{"formula": "ScAl7N8", "sg": "Cm, No. 8", "case": "interstitial Ta (Ta_{i}), alloy with ordered site occupancies, growth conditions best suited to forming the defect, μ_Ta − μ_Ta(elemental) = -0.43 eV", "xc": "r2SCAN with HSE06 band edges", "remark": "a lower state may be missing; an unsure finite-size correction; the host itself is unstable; the chemical potentials are unsure; not checked against measurements", "formation energy with Fermi level at valence band top (charge +5) [eV]": -3.66}
{"formula": "B-Ta2O5", "sg": "C2/c", "case": "Gd on Ta's site, in the growth that favours it most, with chemical potentials relative to the elements of -9.02 eV for Gd and -8.07 eV for Ta", "xc": "r2SCAN with HSE06 band edges + a polaron self-interaction correction", "remark": "the guest's 4f shell is frozen; not checked against measurements", "formation energy with Fermi level at valence band top (charge -1) [eV]": 6.16}